First-principles data

calcium scandium oxide CaSc2O4 in No. 62, element: O | GIPAW in r2SCAN-L, on the structure from r2SCAN | average ¹⁷O NMR shift δ: 381 ppm | largest ¹⁷O CSA span: 245 ppm